Relaxed structures from a DFT study of Si on As's site at the As core of the perfect 60° dislocation in GaAs (F-43m)

They can include metastable forms and reference structures, such as a clean host or a free molecule. Learned potentials proposed many of the starting structures, and made any amorphous part.

The defect in the dipole's cell (As287Ga288Si, charge +1), relaxed in r2SCAN:
576
Lattice="18.9511 -19.7375 -0.8986 22.6495 19.7375 0.508 0 0 16.0337" pbc="T T T"
As 24.812 -0.432 -0.207
As 23.005 -3.703 0.034
Ga 18.315 -2.872 0.033
Ga 25.313 -2.867 0.032
As 16.071 -3.736 0.128
As 20.657 -16.856 0.204
Ga 23.031 -16.021 0.205
As 23.191 -13.552 0.237
As 25.604 -10.263 0.241
Ga 20.922 -9.446 0.228
As 20.865 -6.985 0.176
As 27.955 -6.907 0.219
Ga 16.247 -6.187 0.239
Ga 23.173 -6.165 0.156
As 30.337 -3.427 0.198
As 11.002 -0.897 0.217
Ga 16.132 -16.038 0.259
As 16.279 -13.584 0.318
Ga 25.55 -12.752 0.259
Ga 18.58 -12.737 0.261
As 18.619 -10.28 0.267
Ga 27.948 -9.423 0.284
Ga 30.299 -5.98 0.282
Ga 11.625 -3.259 0.321
Ga 14.061 -9.486 0.384
As 13.995 -7.058 0.397
As 11.781 -10.304 0.494
Ga 9.469 -6.549 0.534
Ga 32.885 -2.734 0.493
As 9.457 -4.197 0.584
As 7.138 -7.111 0.684
As 40.457 -0.436 0.657
As 33.515 -0.317 0.727
Ga 35.93 0.442 0.684
Ga 5.167 -2.864 0.841
As 36.471 2.864 0.826
Ga 34.447 7.028 0.948
As 5.656 -0.425 1.031
Ga 1.236 0.442 1.048
Ga 32.142 3.959 0.996
As 32.132 6.347 1.046
Ga 8.015 0.379 1.133
As 8.782 2.779 1.122
As 29.905 3.099 1.135
Ga 29.795 10.228 1.139
Ga 27.554 7.048 1.229
As 27.505 9.464 1.239
Ga 11.309 3.499 1.318
As 11.306 6.033 1.281
Ga 13.651 6.941 1.35
As 13.656 9.459 1.289
Ga 22.974 10.28 1.343
Ga 25.331 13.585 1.319
Ga 25.438 3.734 1.416
As 18.403 6.157 1.422
As 25.303 6.175 1.351
Ga 20.711 6.985 1.409
As 20.669 9.445 1.376
Ga 16.005 10.28 1.357
As 23.028 12.736 1.367
As 16.067 12.767 1.357
Ga 18.431 13.561 1.394
As 25.503 16.039 1.395
As 16.247 2.848 1.499
As 23.201 2.857 1.516
Ga 18.556 3.694 1.514
As 18.634 16.024 1.452
Ga 21.013 16.866 1.457
As 14.352 -0.505 1.743
Ga 16.629 0.4 1.733
As 21.347 -0.438 1.78
As 28.267 -0.355 1.791
Ga 23.607 0.421 1.753
As 19.505 -3.71 2.049
Ga 21.784 -2.877 2.009
As 26.599 -3.649 2.079
Ga 14.882 -2.924 2.111
Ga 28.947 -2.766 2.132
Ga 30.272 0.897 2.071
As 17.213 -16.882 2.249
Ga 19.547 -16.019 2.216
Ga 22.04 -12.726 2.241
As 22.09 -10.26 2.234
Ga 24.419 -9.443 2.235
As 17.409 -7.006 2.236
As 24.383 -6.968 2.175
Ga 19.688 -6.167 2.172
Ga 26.711 -6.127 2.2
Si 9.655 -0.925 2.227
As 19.713 -13.559 2.258
Ga 15.182 -12.735 2.336
As 29.117 -10.292 2.311
Ga 17.478 -9.456 2.276
As 31.478 -6.872 2.317
As 15.197 -10.299 2.367
Ga 12.837 -6.259 2.417
As 12.687 -3.828 2.419
Ga 10.635 -9.542 2.526
Ga 33.86 -6.113 2.457
As 34.024 -3.631 2.504
Ga 8.585 -3.077 2.547
As 10.593 -7.143 2.574
Ga 36.466 -2.86 2.563
Ga 6.098 -6.195 2.707
As 36.991 -0.431 2.677
Ga 39.378 0.421 2.668
As 6.262 -3.761 2.764
Ga 32.581 0.726 2.775
Ga 35.469 3.781 2.85
As 35.543 6.202 2.93
As 2.327 -0.415 3.047
As 33.176 3.081 2.97
Ga 4.729 0.422 3.101
As 5.219 2.868 3.108
Ga 7.646 3.649 3.123
Ga 30.995 7.101 3.075
As 30.959 9.502 3.127
Ga 28.761 3.893 3.158
As 7.762 6.134 3.178
As 28.716 6.299 3.217
Ga 10.135 6.926 3.26
As 24.117 9.459 3.339
Ga 12.49 10.339 3.272
Ga 26.4 10.307 3.26
As 26.447 12.747 3.297
As 12.672 2.797 3.377
As 26.594 2.911 3.427
As 14.887 6.155 3.379
As 21.882 6.164 3.418
Ga 17.218 6.986 3.413
Ga 24.162 7.009 3.359
As 17.186 9.459 3.37
Ga 19.517 10.273 3.381
As 19.581 12.736 3.394
Ga 21.912 13.569 3.384
As 22.119 16.026 3.448
Ga 24.457 16.892 3.425
As 19.761 2.866 3.544
Ga 15.015 3.679 3.462
Ga 22.038 3.709 3.505
Ga 13.132 0.377 3.682
Ga 20.146 0.42 3.742
Ga 27.036 0.498 3.742
As 17.878 -0.434 3.763
As 24.812 -0.43 3.8
As 23.006 -3.702 4.041
Ga 18.319 -2.871 4.028
Ga 25.314 -2.865 4.04
As 16.077 -3.743 4.112
As 20.662 -16.855 4.209
Ga 23.038 -16.013 4.208
As 23.192 -13.548 4.245
Ga 20.924 -9.446 4.235
As 20.866 -6.985 4.182
As 27.955 -6.905 4.23
Ga 16.252 -6.191 4.239
Ga 23.174 -6.165 4.163
As 30.337 -3.425 4.207
As 10.923 -0.616 4.158
Ga 16.132 -16.036 4.265
As 16.28 -13.582 4.324
Ga 18.581 -12.736 4.268
Ga 25.551 -12.747 4.273
As 18.62 -10.279 4.274
As 25.606 -10.259 4.251
Ga 27.95 -9.42 4.297
Ga 30.3 -5.979 4.291
Ga 14.063 -9.486 4.382
As 13.998 -7.06 4.387
As 11.784 -10.303 4.504
Ga 11.546 -3.01 4.465
Ga 32.885 -2.734 4.501
Ga 9.445 -6.347 4.59
As 7.147 -7.052 4.704
As 9.376 -3.948 4.663
As 40.461 -0.434 4.661
As 33.516 -0.317 4.736
Ga 35.93 0.442 4.691
Ga 5.284 -2.832 4.8
As 36.471 2.865 4.834
As 6.061 -0.458 4.962
Ga 1.24 0.439 5.044
Ga 32.14 3.961 5.006
Ga 34.445 7.029 4.955
As 8.927 2.853 5.14
As 29.904 3.101 5.145
As 32.131 6.349 5.056
Ga 8.764 0.408 5.191
Ga 27.562 7.069 5.238
Ga 29.81 10.275 5.15
Ga 11.408 3.572 5.341
As 11.337 6.083 5.295
As 13.667 9.479 5.3
As 27.52 9.491 5.25
Ga 25.36 13.599 5.319
Ga 25.443 3.743 5.425
As 18.41 6.168 5.432
As 25.312 6.188 5.36
Ga 13.676 6.97 5.363
Ga 20.718 6.994 5.418
As 20.677 9.454 5.384
Ga 16.014 10.293 5.366
Ga 22.984 10.29 5.351
As 23.05 12.747 5.372
As 16.073 12.775 5.365
Ga 18.436 13.565 5.401
As 25.588 16.051 5.381
As 16.257 2.862 5.51
As 23.206 2.864 5.526
Ga 18.564 3.705 5.525
As 18.639 16.027 5.459
Ga 21.017 16.868 5.461
As 14.438 -0.505 5.667
Ga 16.679 0.418 5.724
As 21.349 -0.432 5.787
As 28.266 -0.354 5.801
Ga 23.609 0.426 5.761
Ga 21.783 -2.873 6.013
As 19.504 -3.707 6.052
As 26.598 -3.648 6.088
Ga 14.917 -2.923 6.098
Ga 28.947 -2.764 6.142
Ga 30.271 0.898 6.079
Ga 19.548 -16.017 6.216
Ga 22.04 -12.725 6.249
As 22.091 -10.26 6.242
Ga 24.419 -9.441 6.244
As 17.41 -7.006 6.24
As 24.383 -6.966 6.184
Ga 19.689 -6.164 6.177
Ga 26.711 -6.126 6.21
As 17.214 -16.883 6.253
As 19.713 -13.558 6.264
Ga 15.183 -12.732 6.341
As 29.118 -10.29 6.324
Ga 17.479 -9.455 6.282
As 31.478 -6.871 6.327
As 15.198 -10.296 6.37
Ga 12.853 -6.264 6.4
As 12.731 -3.839 6.396
Ga 10.632 -9.518 6.518
Ga 33.86 -6.113 6.466
As 34.024 -3.631 6.512
As 10.597 -7.113 6.562
Ga 36.465 -2.861 6.568
Ga 6.071 -6.208 6.739
As 36.991 -0.433 6.682
Ga 39.376 0.42 6.668
As 6.15 -3.772 6.835
Ga 8.45 -3.112 6.771
Ga 32.58 0.725 6.782
Ga 35.469 3.782 6.857
As 35.544 6.203 6.936
As 2.404 -0.419 6.993
Ga 4.849 0.406 6.958
As 33.177 3.081 6.977
As 5.249 2.861 7.087
Ga 30.996 7.111 7.081
As 30.961 9.514 7.132
Ga 7.671 3.634 7.154
Ga 28.761 3.898 7.167
As 7.772 6.127 7.176
As 28.718 6.306 7.225
As 9.076 -0.762 7.256
Ga 10.14 6.928 7.278
As 24.114 9.458 7.349
Ga 12.49 10.341 7.284
Ga 26.395 10.304 7.272
As 26.426 12.74 7.317
As 12.677 2.738 7.377
As 26.594 2.915 7.436
As 14.885 6.145 7.389
As 21.882 6.165 7.428
Ga 17.215 6.984 7.423
Ga 24.162 7.009 7.369
As 17.187 9.458 7.378
Ga 19.518 10.274 7.389
As 19.587 12.738 7.399
Ga 21.92 13.572 7.385
As 22.142 16.029 7.44
Ga 24.494 16.894 7.395
Ga 14.999 3.662 7.476
Ga 22.038 3.71 7.515
Ga 13.163 0.273 7.564
As 19.762 2.867 7.554
As 17.885 -0.432 7.774
As 24.809 -0.426 7.812
Ga 20.15 0.421 7.755
Ga 27.034 0.501 7.752
As 23.004 -3.698 8.047
Ga 18.324 -2.87 8.036
Ga 25.312 -2.862 8.048
As 16.085 -3.742 8.12
As 20.669 -16.859 8.203
Ga 23.046 -16.033 8.199
As 23.196 -13.561 8.244
Ga 20.923 -9.443 8.242
As 20.865 -6.982 8.189
As 27.954 -6.906 8.24
Ga 16.257 -6.188 8.244
Ga 23.172 -6.16 8.171
As 30.336 -3.426 8.216
Ga 16.133 -16.039 8.268
As 16.282 -13.585 8.327
Ga 25.554 -12.758 8.275
Ga 18.581 -12.735 8.274
As 18.621 -10.278 8.28
As 25.605 -10.266 8.257
Ga 27.949 -9.422 8.308
Ga 30.299 -5.98 8.301
Ga 14.065 -9.483 8.384
As 14.002 -7.057 8.386
Ga 11.66 -3.051 8.445
As 11.781 -10.292 8.497
Ga 32.885 -2.736 8.509
As 11.171 -0.682 8.485
Ga 9.471 -6.39 8.609
As 40.484 -0.437 8.644
As 7.158 -7.057 8.716
As 9.479 -4.006 8.724
As 33.515 -0.318 8.743
Ga 35.93 0.439 8.696
As 36.473 2.86 8.837
Ga 5.173 -2.856 8.872
Ga 1.276 0.435 9.002
Ga 32.141 3.963 9.012
Ga 34.445 7.037 8.956
As 5.729 -0.434 9.072
As 32.132 6.352 9.061
Ga 8.124 0.375 9.167
As 8.832 2.769 9.176
As 29.906 3.101 9.152
Ga 27.562 7.068 9.248
Ga 29.812 10.272 9.161
Ga 11.36 3.479 9.333
As 11.316 6.024 9.298
As 13.659 9.461 9.308
As 27.521 9.488 9.26
Ga 25.334 13.589 9.338
Ga 25.441 3.743 9.435
As 18.405 6.162 9.441
As 25.311 6.187 9.369
Ga 13.654 6.943 9.367
Ga 20.713 6.988 9.427
As 20.671 9.448 9.394
Ga 16.007 10.283 9.373
Ga 22.976 10.283 9.361
As 23.031 12.739 9.385
As 16.071 12.769 9.372
Ga 18.435 13.562 9.405
As 25.509 16.043 9.412
As 16.251 2.848 9.52
As 23.203 2.863 9.535
Ga 18.554 3.699 9.534
As 18.644 16.025 9.459
Ga 21.026 16.867 9.451
As 14.444 -0.524 9.668
Ga 16.675 0.403 9.741
As 21.341 -0.432 9.805
As 28.266 -0.353 9.809
Ga 23.603 0.426 9.774
Ga 21.784 -2.873 10.024
As 19.507 -3.707 10.062
As 26.596 -3.647 10.097
Ga 14.931 -2.925 10.117
Ga 30.272 0.898 10.089
Ga 19.549 -16.023 10.217
Ga 22.039 -12.729 10.249
As 22.088 -10.262 10.246
Ga 24.416 -9.44 10.248
As 17.412 -7.005 10.249
As 24.38 -6.965 10.19
Ga 19.69 -6.164 10.186
Ga 26.709 -6.125 10.218
Ga 28.946 -2.764 10.15
As 17.215 -16.883 10.257
As 19.712 -13.561 10.268
Ga 15.187 -12.74 10.344
As 29.116 -10.307 10.33
Ga 17.481 -9.455 10.29
As 31.477 -6.877 10.335
As 15.203 -10.307 10.367
Ga 12.87 -6.294 10.418
As 12.762 -3.882 10.415
Ga 10.638 -9.545 10.529
Ga 33.859 -6.117 10.472
As 34.027 -3.634 10.517
As 10.613 -7.146 10.581
Ga 36.47 -2.861 10.571
Ga 6.07 -6.219 10.745
As 37 -0.434 10.682
Ga 39.39 0.418 10.66
As 6.158 -3.785 10.844
Ga 8.459 -3.113 10.765
Ga 32.583 0.724 10.789
Ga 35.472 3.776 10.859
As 35.547 6.196 10.932
As 2.274 -0.415 11.039
As 33.179 3.079 10.982
As 9.058 -0.75 11.133
Ga 4.636 0.447 11.059
As 5.206 2.871 11.116
Ga 30.996 7.102 11.089
As 30.962 9.503 11.141
Ga 7.644 3.638 11.168
Ga 28.761 3.893 11.174
As 7.756 6.126 11.192
As 28.717 6.3 11.233
Ga 10.134 6.903 11.278
Ga 12.486 10.331 11.291
Ga 26.392 10.298 11.281
As 26.422 12.735 11.325
As 12.659 2.712 11.379
As 26.594 2.911 11.443
As 14.874 6.132 11.395
As 21.878 6.16 11.436
Ga 17.204 6.973 11.43
Ga 24.158 7.005 11.377
As 17.177 9.449 11.387
As 24.11 9.453 11.357
Ga 19.508 10.266 11.397
As 19.572 12.73 11.409
Ga 21.9 13.564 11.397
Ga 24.429 16.888 11.429
Ga 14.98 3.648 11.477
Ga 22.032 3.705 11.524
As 22.098 16.022 11.458
Ga 13.131 0.247 11.554
As 19.755 2.863 11.563
As 17.864 -0.438 11.801
As 24.808 -0.429 11.821
Ga 20.133 0.417 11.774
Ga 27.033 0.497 11.76
Ga 18.331 -2.872 12.049
As 16.095 -3.742 12.138
As 23.001 -3.701 12.059
Ga 25.31 -2.864 12.058
As 20.647 -16.854 12.221
Ga 23.018 -16.009 12.219
As 20.862 -6.985 12.2
As 27.955 -6.907 12.245
Ga 23.17 -6.164 12.181
As 30.339 -3.426 12.223
Ga 16.136 -16.039 12.279
As 16.279 -13.582 12.34
As 23.186 -13.544 12.257
Ga 18.581 -12.739 12.283
Ga 25.544 -12.739 12.28
As 18.618 -10.28 12.292
As 25.601 -10.254 12.263
Ga 20.922 -9.448 12.251
Ga 27.949 -9.424 12.31
Ga 16.263 -6.19 12.257
Ga 30.3 -5.98 12.307
Ga 14.078 -9.517 12.39
As 14.025 -7.1 12.388
Ga 11.642 -3.049 12.421
As 11.797 -10.332 12.494
Ga 32.89 -2.734 12.516
As 11.125 -0.678 12.475
Ga 9.468 -6.408 12.607
As 7.154 -7.071 12.722
As 9.471 -4.023 12.713
As 40.434 -0.437 12.671
As 33.526 -0.317 12.748
Ga 35.943 0.441 12.702
As 36.474 2.866 12.847
Ga 5.152 -2.868 12.866
Ga 1.196 0.448 13.048
Ga 32.141 3.955 13.018
Ga 34.452 7.006 12.958
As 5.678 -0.445 13.067
Ga 8.087 0.316 13.063
As 32.133 6.341 13.067
As 8.8 2.729 13.174
As 29.905 3.094 13.158
Ga 29.81 10.258 13.168
Ga 11.32 3.446 13.324
As 11.307 6.002 13.306
Ga 27.559 7.061 13.255
As 13.653 9.45 13.316
As 27.517 9.481 13.267
Ga 25.324 13.579 13.344
Ga 25.44 3.738 13.442
As 18.396 6.152 13.448
As 25.308 6.182 13.376
Ga 13.643 6.929 13.373
Ga 20.705 6.98 13.435
As 20.663 9.441 13.401
Ga 16 10.275 13.382
Ga 22.968 10.276 13.368
As 23.021 12.733 13.392
As 16.064 12.762 13.382
Ga 18.426 13.557 13.418
As 25.491 16.033 13.417
As 16.231 2.837 13.526
As 23.203 2.859 13.542
Ga 18.541 3.687 13.542
As 18.627 16.021 13.474
Ga 21.001 16.863 13.475
As 14.358 -0.53 13.735
As 21.34 -0.436 13.814
As 28.267 -0.357 13.816
Ga 16.619 0.387 13.762
Ga 23.602 0.422 13.783
Ga 21.78 -2.877 14.038
As 19.501 -3.708 14.08
As 26.597 -3.65 14.104
Ga 14.934 -2.923 14.131
Ga 30.276 0.891 14.089
Ga 19.545 -16.02 14.24
As 24.381 -6.967 14.2
Ga 19.687 -6.165 14.2
Ga 26.71 -6.128 14.225
Ga 28.947 -2.767 14.157
As 17.211 -16.882 14.274
As 19.711 -13.56 14.283
Ga 22.038 -12.727 14.266
As 22.088 -10.261 14.259
As 29.115 -10.303 14.335
Ga 17.477 -9.455 14.303
Ga 24.417 -9.442 14.26
As 17.407 -7.003 14.267
As 31.476 -6.877 14.342
Ga 15.184 -12.736 14.362
As 15.196 -10.299 14.397
Ga 12.88 -6.344 14.403
As 12.785 -3.937 14.354
Ga 10.647 -9.599 14.516
As 10.63 -7.213 14.547
Ga 33.857 -6.116 14.482
As 34.023 -3.633 14.529
Ga 36.463 -2.861 14.588
Ga 6.056 -6.243 14.747
Ga 8.417 -3.176 14.74
As 36.99 -0.432 14.703
Ga 39.375 0.42 14.695
As 6.118 -3.813 14.84
Ga 32.586 0.723 14.794
Ga 35.472 3.779 14.874
As 2.262 -0.413 15.046
As 33.178 3.08 14.993
As 35.544 6.201 14.954
As 8.836 -0.778 15.118
Ga 4.621 0.455 15.061
As 5.194 2.878 15.118
Ga 7.625 3.653 15.149
Ga 30.993 7.088 15.095
As 30.96 9.486 15.146
Ga 28.76 3.885 15.181
As 7.75 6.138 15.186
As 28.714 6.291 15.24
Ga 10.127 6.909 15.276
Ga 12.485 10.332 15.296
Ga 26.384 10.287 15.286
As 26.409 12.721 15.33
As 12.625 2.721 15.412
As 14.866 6.123 15.404
As 21.875 6.156 15.443
Ga 17.201 6.966 15.439
Ga 24.155 6.999 15.384
As 17.175 9.443 15.395
As 24.103 9.446 15.364
Ga 19.507 10.263 15.406
As 19.571 12.728 15.419
Ga 21.901 13.562 15.408
Ga 24.432 16.888 15.441
As 26.592 2.907 15.451
Ga 14.976 3.639 15.491
Ga 22.032 3.701 15.53
As 22.099 16.021 15.469
As 19.755 2.859 15.568
Ga 13.141 0.302 15.7
As 17.854 -0.439 15.805
Ga 20.128 0.414 15.779
Ga 27.035 0.495 15.767
